crystal; system; method; result
second transition state of the Si-N bond-breaking wet-etch reaction of SiF3-NHSiH3 (SiN_x cluster model) with aqueous NH2O⁻; "3 further explicit waters, etchant at 1 mol/L, associative path; at this point: Si-O forms"; ωB97M-V/SMD//B3LYP-D4; "Si-N Wiberg bond order (bond to the leaving group) 0.72; net atomic charge of the silicon centre from intrinsic atomic orbitals 1.94 e; IAO-derived partial atomic charge on the N being displaced -1.21 e; WBI of the forming Si–O bond 0.21"
third intermediate in the aqueous cleavage of the Si-N bond of Si(NH2)2-NH in the ring Si(NH2)2NH(SiH2NH)3 (a cluster model of silicon nitride) by HF with H3O⁺; "3 further explicit waters, etchant at 1 mol/L, its parts already together, associative path; at this point: adduct"; ωB97M-V/SMD//B3LYP-D4; "Si-N Wiberg bond order (bond to the leaving group) 0.56; net atomic charge of the silicon centre from intrinsic atomic orbitals 1.75 e; IAO-derived partial atomic charge on the N being displaced -0.98 e; Wiberg bond index of the newly formed Si–O bond 0.78"
intermediate in the aqueous cleavage of the Si-N bond of SiF2-NH in the ring SiF2NH(SiH2NH) (a cluster model of silicon nitride) by OH⁻; "3 further explicit waters, etchant at 1 mol/L, associative path; at this point: adduct"; ωB97M-V/SMD//B3LYP-D4; "Si-N Wiberg bond order (bond to the leaving group) 0.54; net atomic charge of the silicon centre from intrinsic atomic orbitals 1.87 e; IAO-derived partial atomic charge on the N being displaced -1.18 e; Wiberg bond index of the newly formed Si–O bond 0.70"
second intermediate in the aqueous cleavage of the Si-N bond of Si(NHSiH3)F2-NHSiH3 (a cluster model of silicon nitride) by HF with HCl; "3 further explicit waters, etchant at 1 mol/L, its parts already together, associative path; at this point: adduct"; ωB97M-V/SMD//B3LYP-D4; "Si-N Wiberg bond order (bond to the leaving group) 0.83; net atomic charge of the silicon centre from intrinsic atomic orbitals 1.94 e; IAO-derived partial atomic charge on the N being displaced -1.18 e"
first transition structure for hydrolytic scission of the Si-N bond of SiF3-N(CH3)SiH3, a molecular model of SiCN, in water; "3 further explicit waters, in pure water, associative path; at this point: Si-O forms"; ωB97M-V/SMD//B3LYP-D4; "Si-N Wiberg bond order (bond to the leaving group) 0.81; net atomic charge of the silicon centre from intrinsic atomic orbitals 2.01 e; IAO-derived partial atomic charge on the N being displaced -1.04 e; WBI of the forming Si–O bond 0.20"
third transition state in the aqueous cleavage of the Si-N bond of Si(NH2)2(OH)-NHSiH3 (a cluster model of silicon nitride) by NH2OH (by its O); "3 further explicit waters, etchant at 1 mol/L, associative path; at this point: H transfer"; ωB97M-V/SMD//B3LYP-D4; "Si-N Wiberg bond order (bond to the leaving group) 0.52; net atomic charge of the silicon centre from intrinsic atomic orbitals 1.76 e; IAO-derived partial atomic charge on the N being displaced -1.03 e"
silicon nitride cluster model SiF3-NHSi(NH2)3 in the second intermediate state of its Si–N bond-breaking reaction with aqueous OH⁻; "3 further explicit waters, etchant at 1 mol/L, associative path; at this point: adduct"; ωB97M-V/SMD//B3LYP-D4; "Si-N Wiberg bond order (bond to the leaving group) 0.42; net atomic charge of the silicon centre from intrinsic atomic orbitals 1.99 e; IAO-derived partial atomic charge on the N being displaced -0.96 e; Wiberg bond index of the newly formed Si–O bond 0.82"
second transition state in the aqueous cleavage of the Si-N bond of SiCl(OH)2-NHSiH3 (a cluster model of nitride with leftover Cl) by HF with H3PO4; "3 further explicit waters, etchant at 1 mol/L, its parts already together, associative path; at this point: H transfer"; ωB97M-V/SMD//B3LYP-D4; "Si-N Wiberg bond order (bond to the leaving group) 0.64; net atomic charge of the silicon centre from intrinsic atomic orbitals 1.74 e; IAO-derived partial atomic charge on the N being displaced -1.08 e"